Simulation summary

HSE06 hybrid DFT gives rhombohedral ordered Mg0.75Zn0.25O in R-3m, rhombohedral (-0.8% [1-100] uniaxial strain) a calculated smallest valence-to-conduction band gap at the same k-point of 5.227 eV.
WC gives trigonal BaMnO6W in P312, trigonal (remark: doubtful) a CBM effective mass of 2.99 m_e.
EAM (force field) gives orthorhombic Mo3TaTi2 in Cmmm, orthorhombic (+2% [100] uniaxial strain) an atomic volume of 16.6 Å^3/atom.
DFT (PBEsol) gives tetragonal InLuSc in P4/nmm, tetragonal (same cell size and shape as LaScIn) an electronic DOS in a window of about ±0.2 eV centered on the Fermi energy of 1.516 states/eV per atom, a Drude plasma energy ħω_p averaged over directions of 2.371 eV, an ωp (basal plane) of 2.455 eV, a Drude plasma energy ħω_p along the c axis of 2.193 eV, a bulk resistivity × MFP, directional mean of 16.77 10⁻¹⁶ Ω m² and an ab-plane ρ × λ of 17.04 10⁻¹⁶ Ω m².